O2-LiCoO2 (P63mc): calculated and measured properties

Lattice constant c. Experiment gives 9.52 Å (O2). Calculations give 9.381 Å with DFT-PBEsol.

Lattice constant a. In the lab it is 2.806 Å (O2). Calculations give 2.801 Å with DFT-PBEsol.